When a neutral Ge antisite on the Si site (site 2 of 2) in Pt2Pd4GeSi2 (P1, no. 1) (relative to the pure elements, supercell of 27 atoms) is calculated with r2SCAN, the defect formation energy is 0.8 eV.